| Crystal | Space group | Method | Result | lab value |
|---|---|---|---|---|
| TiCrAs2 | P-3m1 | r2SCAN | crystallographic density D_x 6.08 g/cm^3; ΔE vs. competing phases -2 meV atom⁻¹; crystal binding energy relative to isolated atoms 4.21 eV per atom; density of states at the Fermi level 0.36 per eV per atom | - |
| Li2MgSi | P-43m | r2SCAN | crystallographic density D_x 1.72 g/cm^3; ΔE vs. competing phases 7 meV atom⁻¹; crystal binding energy relative to isolated atoms 2.66 eV per atom | - |
| ScHf | P-6m2 | r2SCAN | crystallographic density D_x 8.00 g/cm^3; ΔE vs. competing phases 39 meV atom⁻¹; crystal binding energy relative to isolated atoms 5.16 eV per atom; density of states at the Fermi level 1.12 per eV per atom | - |
| Nd4CS2 | Cmmm | r²SCAN+rVV10 | crystallographic density D_x 6.04 g/cm^3; ΔE vs. competing phases 30 meV atom⁻¹; density of states at the Fermi level 0.38 per eV per atom | - |
| MnGeF6 | Fm-3m | r²SCAN+U | crystallographic density D_x 3.38 g/cm^3; ΔE vs. competing phases 17 meV atom⁻¹ | - |
| Cu2InAlS4 | I-4 | r²SCAN+rVV10 | crystallographic density D_x 4.22 g/cm^3; ΔE vs. competing phases 4 meV atom⁻¹; crystal binding energy relative to isolated atoms 4.17 eV per atom | - |
| CoFe3(PO4)4 | Pm | r²SCAN+U | crystallographic density D_x 3.68 g/cm^3; ΔE vs. competing phases 20 meV atom⁻¹ | - |
| Sr2NbO4 | I4/mmm | r²SCAN+rVV10 | crystallographic density D_x 5.44 g/cm^3; ΔE vs. competing phases 22 meV atom⁻¹; crystal binding energy relative to isolated atoms 6.25 eV per atom; density of states at the Fermi level 0.23 per eV per atom | - |
| PdTe5 | P-3m1 | r2SCAN | crystallographic density D_x 7.19 g/cm^3; ΔE vs. competing phases 67 meV atom⁻¹; crystal binding energy relative to isolated atoms 2.68 eV per atom; density of states at the Fermi level 0.39 per eV per atom | - |
| Pr6MoO12 | R-3 | r²SCAN+rVV10 | crystallographic density D_x 6.42 g/cm^3; ΔE vs. competing phases 13 meV atom⁻¹ | - |
| CaFe2O4-type SrSc2O4 | - | r2SCAN | crystallographic density D_x 4.60 g/cm^3; ΔE vs. competing phases -42 meV atom⁻¹; crystal binding energy relative to isolated atoms 6.68 eV per atom | density 4.59 g/cm³ |
| Ni5O8 | R-3m | r²SCAN+U | crystallographic density D_x 5.25 g/cm^3; ΔE vs. competing phases 59 meV atom⁻¹ | - |
| Sc2GeO5 | C2/c | r²SCAN+rVV10 | crystallographic density D_x 4.00 g/cm^3; ΔE vs. competing phases 15 meV atom⁻¹; crystal binding energy relative to isolated atoms 6.51 eV per atom | - |
| ε1-Cu3Ge | Pmmn | r2SCAN | crystallographic density D_x 8.84 g/cm^3; ΔE vs. competing phases 15 meV atom⁻¹; crystal binding energy relative to isolated atoms 3.88 eV per atom; density of states at the Fermi level 0.26 per eV per atom | - |
| Y7ScO12 | C2/c | r2SCAN | crystallographic density D_x 4.91 g/cm^3; ΔE vs. competing phases 14 meV atom⁻¹; crystal binding energy relative to isolated atoms 7.21 eV per atom | - |
| Ni4Sb3Se5 | R3 | r²SCAN+rVV10 | crystallographic density D_x 7.57 g/cm^3; ΔE vs. competing phases 34 meV atom⁻¹; crystal binding energy relative to isolated atoms 3.77 eV per atom; density of states at the Fermi level 0.49 per eV per atom | - |
| Ba2Cu3VS6 | C2/c | r²SCAN+rVV10 | crystallographic density D_x 4.58 g/cm^3; ΔE vs. competing phases 8 meV atom⁻¹; crystal binding energy relative to isolated atoms 4.63 eV per atom | - |
| Mg3SeS2 | P-3m1 | r²SCAN+rVV10 | crystallographic density D_x 3.26 g/cm^3; ΔE vs. competing phases 12 meV atom⁻¹; crystal binding energy relative to isolated atoms 3.99 eV per atom | - |
| In5P3S3 | Pmm2 | r²SCAN+rVV10 | crystallographic density D_x 4.39 g/cm^3; ΔE vs. competing phases 42 meV atom⁻¹; crystal binding energy relative to isolated atoms 3.51 eV per atom | - |
| ScTi2N | Cmmm | r2SCAN | crystallographic density D_x 4.25 g/cm^3; ΔE vs. competing phases 74 meV atom⁻¹; crystal binding energy relative to isolated atoms 5.56 eV per atom; density of states at the Fermi level 0.87 per eV per atom | - |
| MgMnGe2O6 | R3 | r²SCAN+U | crystallographic density D_x 5.28 g/cm^3; ΔE vs. competing phases 17 meV atom⁻¹ | - |
| La2ZrO5 | Pnma | r2SCAN | crystallographic density D_x 5.65 g/cm^3; ΔE vs. competing phases 23 meV atom⁻¹; crystal binding energy relative to isolated atoms 7.21 eV per atom | - |
| Rb2Au3In | Pmma | r2SCAN | crystallographic density D_x 8.38 g/cm^3; ΔE vs. competing phases -42 meV atom⁻¹; crystal binding energy relative to isolated atoms 2.75 eV per atom; density of states at the Fermi level 0.10 per eV per atom | - |
| Ag4Ga | I4/m | OFR2 | crystallographic density D_x 10.03 g/cm^3; density of states at the Fermi level 0.28 per eV per atom | - |